Calculated properties

the gas-phase dissociative ionization e⁻ + SnCl2I2 → SnClI2⁺ + Cl + 2 e⁻ was studied in CCSD(T)//ωB97X-D3(BJ) (remark: not checked against measurements), where its 0 K thermochemical threshold energy equals 11.37 eV. the gas-phase ion-pair formation e⁻ + Me2C=CH2 → CH3CCH2⁺ + CH3⁻ + e⁻ (parent molecule: isobutene) was studied in CCSD(T)//ωB97X-D3(BJ) (remark: not checked against measurements), where its 0 K thermochemical threshold energy equals 11.71 eV. Within ωB97M-V//ωB97X-D3(BJ), the gas-phase dissociative ionization e⁻ + SnH3(SiMe3) → SnH2(SiMe3) + H⁺ + 2 e⁻ (remark: not checked against measurements) is found to have a 0 K thermochemical threshold energy of 16.57 eV. Within B2GP-PLYP-D3(BJ)//ωB97X-D3(BJ), the gas-phase dissociative ionization e⁻ + GaMe2(SH) → GaMe(SH) + CH3⁺ + 2 e⁻ (remark: not checked against measurements) is found to have a 0 K thermochemical threshold energy of 12.92 eV. Within PBE0-D3(BJ)//ωB97X-D3(BJ), dissociative electron ionisation of an isolated MoBr2(CO)3 molecule into MoBr2(CO)2⁺, neutral CO and 2 outgoing electrons (remark: not checked against measurements; a ground state's spin is unsure) is found to have a 0 K thermochemical threshold energy of 9.45 eV. gas-phase negative ion formation via e⁻ + SrF2 → SrF + F⁻ was studied in r2SCAN-D4//ωB97X-D3(BJ) (remark: not checked against measurements), where its 0 K thermochemical threshold energy equals 2.61 eV. Within r2SCAN-D4//ωB97X-D3(BJ), the gas-phase dissociative electron attachment e⁻ + SiHMeCl2 → SiMeCl2 + H⁻ (remark: not checked against measurements) is found to have a 0 K thermochemical threshold energy of 3.03 eV. the Zr⁺ + SH + 2e⁻ product channel in the electron ionization of gas-phase Zr(SH) was studied in PBE0-D3(BJ)//ωB97X-D3(BJ) (remark: not checked against measurements; a ground state's spin is unsure; an atom's spin-orbit lowering may be too small; the neutral has a lower form), where its 0 K thermochemical threshold energy equals 10.18 eV. the gas-phase dissociative ionization e⁻ + SiF2(NEt2) → SiF2 + NEt2⁺ (rearranged) + 2 e⁻ was studied in PBE0-D3(BJ)//ωB97X-D3(BJ) (remark: not checked against measurements), where its 0 K thermochemical threshold energy equals 7.25 eV. the gas-phase ion-pair formation e⁻ + NiF(dmap) → NiF⁻ + dmap⁺ (rearranged) + e⁻ (dmap: 1-dimethylamino-2-propoxo) was studied in PBE0-D3(BJ)//ωB97X-D3(BJ) (remark: not checked against measurements; a ground state's spin is unsure), where its 0 K thermochemical threshold energy equals 7.99 eV. Within B2GP-PLYP-D3(BJ)//ωB97X-D3(BJ), the gas-phase reaction e + Hf(O)H → HfO + H⁺ + 2e (remark: not checked against measurements) is found to have a 0 K thermochemical threshold energy of 15.70 eV. Within CCSD(T)//ωB97X-D3(BJ), the gas-phase dissociative ionization e⁻ + HfEt(NMe2) → HfEt⁺ (rearranged) + NMe2 + 2 e⁻ (remark: not checked against measurements; the spin-orbit correction may lower a closed shell slightly too much) is found to have a 0 K thermochemical threshold energy of 10.51 eV. the gas-phase dissociative ionization e⁻ + BN → N + B⁺ + 2 e⁻ (parent molecule: boron mononitride) was studied in r2SCAN-D4//ωB97X-D3(BJ) (remark: not checked against measurements), where its 0 K thermochemical threshold energy equals 13.55 eV. the gas-phase dissociative ionization e⁻ + MnCl(CO)4 → Mn(CO)4 + Cl⁺ + 2 e⁻ was studied in PBE0-D3(BJ)//ωB97X-D3(BJ) (remark: not checked against measurements; a ground state's spin is unsure), where its 0 K thermochemical threshold energy equals 16.67 eV. the gas-phase ion-pair formation e⁻ + LaMeCl2 → LaMeCl⁺ + Cl⁻ + e⁻ was studied in PBE0-D3(BJ)//ωB97X-D3(BJ) (remark: not checked against measurements), where its 0 K thermochemical threshold energy equals 7.30 eV. the gas-phase dissociative electron attachment e⁻ + Mo(O)HCl → MoOCl + H⁻ was studied in ωB97M-V//ωB97X-D3(BJ) (remark: not checked against measurements), where its 0 K thermochemical threshold energy equals 2.18 eV. Within B2GP-PLYP-D3(BJ)//ωB97X-D3(BJ), the gas-phase dissociative electron attachment e⁻ + Ti(NMe2)4 → Ti(NMe2)3⁻ + NMe2 (remark: not checked against measurements; a ground state's spin is unsure) is found to have a 0 K thermochemical threshold energy of 3.68 eV. the gas-phase dissociative electron attachment e⁻ + AcOEt → OAc + C2H5⁻ (parent molecule: ethyl acetate) was studied in PBE0-D3(BJ)//ωB97X-D3(BJ) (remark: not checked against measurements), where its 0 K thermochemical threshold energy equals 3.95 eV. Within ωB97M-V//ωB97X-D3(BJ), the gas-phase dissociative electron attachment e⁻ + Si(vinyl)F2 → SiF2 + C2H3⁻ (remark: not checked against measurements) is found to have a 0 K thermochemical threshold energy of 1.22 eV. Within ωB97M-V//ωB97X-D3(BJ), electron-impact ion-pair formation from gas-phase ZnCl(NSi2H6) yielding ZnCl⁻ and rearranged NSi2H6⁺ (remark: not checked against measurements) is found to have a 0 K thermochemical threshold energy of 7.44 eV. Within B2GP-PLYP-D3(BJ)//ωB97X-D3(BJ), the gas-phase ion-pair formation e⁻ + SbFBr → SbF⁺ + Br⁻ + e⁻ (remark: not checked against measurements) is found to have a 0 K thermochemical threshold energy of 8.11 eV. the gas-phase dissociative ionization e⁻ + BMe2(OAc) → BMe2⁺ + OAc + 2 e⁻ was studied in PBE0-D3(BJ)//ωB97X-D3(BJ) (remark: not checked against measurements), where its 0 K thermochemical threshold energy equals 11.55 eV. Within PBE0-D3(BJ)//ωB97X-D3(BJ), the gas-phase dissociative ionization e⁻ + AsHPh → AsH + Ph⁺ + 2 e⁻ (remark: not checked against measurements) is found to have a 0 K thermochemical threshold energy of 11.33 eV. Within r2SCAN-D4//ωB97X-D3(BJ), O⁻ formation from gaseous NiO2 by electron-induced ion-pair dissociation, leaving NiO⁺ (remark: not checked against measurements; a ground state's spin is unsure) is found to have a 0 K thermochemical threshold energy of 10.98 eV.